{"compound": "V6SnSb", "space_group": "Pm-3", "method": "DFT (r2SCAN)", "mean atomic volume [Å³/atom]": 14.9}
{"compound": "Nb3Ru5Ni4", "space_group": "Pmmm, orthorhombic", "system": "(100) plane strained biaxially by -1%", "method": "DFT (r2SCAN)", "mean atomic volume [Å³/atom]": 13.3}